Compound  Symmetry  Case  Functional  κl,avg at room temperature (r²SCAN) [W/m·K]  Lowest principal lattice thermal conductivity at room temperature from the phonon Boltzmann equation with r2SCAN force constants [W/m·K]  κL anisotropy (max/min) at room temperature from the r²SCAN phonon BTE  Mean relative phonon linewidth at room temperature (BTE, r2SCAN) [%]  Wigner coherence term as a fraction of the total lattice thermal conductivity at room temperature (r2SCAN, Boltzmann transport) [%]
AlCdSbTe  Pca21, No. 29  temperature: 300  Boltzmann equation in r2SCAN  4.3  3.82  1.33  1.10  2.00